Simulation summary

## Sc<sub>2</sub>C (discandium carbide) [P-3m1, No. 164], Fe at infinite dilution
DFT (r2SCAN) results
heat of solution of Fe on Sc's site: 1.58 eV
heat of solution of Fe on Sc's site at saturation: 1.70 eV
change of volume by one atom of Fe on Sc's site: -8.0 Å³
binding energy of Fe on Sc's site with a vacancy: 0.23 eV